DFT results

With PBEsol+D3, we obtain for alpha-MgCl2 in R-3m (remark: without LO-TO splitting) a highest phonon wavenumber at q = 0 (without LO–TO splitting) of 363 cm-1.
Calculations on Cu2S3SeSiSr in #1 (+1.6% biaxial strain in the (001) plane) with DFT (PBEsol) yield a mean high-frequency relative permittivity of 7.012 and a n∞ (orientational average) of 2.648.
With rev-vdW-DF2, we obtain for C4NbTa2W in #65 a N(E) within ~0.2 eV of EF of 0.344 states/eV per atom.
Calculations on AgMn2InTe4 in I-42m (-0.75% biaxial strain in the (001) plane) with MACE-MPA-0+D3(BJ) (machine-learned potential) yield a V/N of 32 Å3/atom.